DFT results

| Compound | Symmetry | Functional | Remark | Energy of mixing from HfZr2Ga2 and TiZr2Ga2 in the P4/mbm structure [meV/atom] |
|---|---|---|---|---|
| ordered Hf0.5Ti0.5Zr2Ga2 | P4/m | r²SCAN | doubtful: a missing or small moment may come from starting with too little spin, or none | 0.632 |